Calculations on NbTeS (P2/m, No. 10) with vdW-DF3-opt2 (remark: doubtful: it includes the strain energy of another functional's geometry) yield a NbTe₂–NbS₂ mixing energy (P3̄m1 endmembers as reference) of -6.889 meV per atom.